DFT results

1. NaLiMg<sub>3</sub>W<sub>5</sub>N<sub>10</sub> in Pm: DFT (r2SCAN) formation energy per atom -0.91 eV/atom